Calculated properties

Formula & System & Method & Remark & Result \\
\hline
amorphous MoO$_{3}$ with 4.1 OH/nm² (model of the native oxide on Mo) & reaction [C4H9S]* + HfCl4 → Cl* + [C4H9S]HfCl3 at a full inhibitor layer of butanethiol (bound by BuSH + OH* → C4H9S* + H2O; 4.1 per nm²), lateral cell area 1.46 nm², under 10 Pa of gas & transition-state theory on HSE06-D3(BJ)//r²SCAN+rVV10 & not checked against measurements; from a constrained structure, not a true saddle; one patch of a glass that a learned potential made; the products lie above the transition state; the separated products may be too high; with estimated vibrations & log10 of the net rate per site in s⁻¹, ignoring competing reactions (150 °C) -14.5; log10 of the net rate per site in s⁻¹, ignoring competing reactions (250 °C) -11.9; log10 of the net rate per site in s⁻¹, ignoring competing reactions (350 °C) -10.1 \\
missing O atom near the interface of SiO$_{2}$ with 4H-SiC(11$\bar{2}$0) & 0.0 Å into the amorphous SiO2 from interface 1, total charge 0, reaction: Si-Si + H2O → Si-OH + H-Si & HSE & one path at one site in one model; an end point may not be fully relaxed; may include a change elsewhere in the stack; not checked against measurements & reverse barrier 1.56 eV \\
gas-phase abstraction Ir(MeCp)(cod) + H → Ir(cyclo[CH2CH2CHCHCH2CHCHCH])(MeCp) + H2 & cod: 1,5-cyclooctadiene & ωB97X-D3(BJ) & - & activation entropy at 298 K and 1 bar (from separated reactants, doublet path) -91.5 J/(mol K); zero-point contribution to the activation enthalpy (from separated reactants, doublet path) -6.8 kJ/mol \\
scandium-doped Hf$_{0.5}$Zr$_{0.5}$O$_{2}$ in the polar Pca2_1 phase, Sc on 6.25% of cation sites with compensating V_O on 1.56% of O sites & biaxially strained (+3%) (111) film, single Hf$_{15}$Zr$_{15}$Sc$_{2}$O$_{63}$ SQS, coherent polarization reversal, O-crossing path through Pbcm (cation planes traversed) & r²SCAN+rVV10 & not checked against measurements & switching barrier 168.6 meV per formula unit; energy of the reversed state relative to the start, with the dopants left in place -5.9 meV per formula unit; spontaneous polarization (half the charge switched along c) 74.0 μC/cm²; spontaneous polarization (normal to the film) 41.5 μC/cm² \\